Within r²SCAN, a neutral Zn vacancy in ZnPtF6 (space group R-3) (Zn-rich) is found to have a formation energy of 7.59 eV.